DFT results

With r2SCAN meta-GGA, we obtain for the (201) SrAuO₂ surface in C2/m, no. 12 a surface energy of 0.77 J/m2. With DFT (PBEsol), we obtain for the (102) BaZnBi₂ surface in I4/mmm, no. 139 a surface energy of 0.50 J/m2.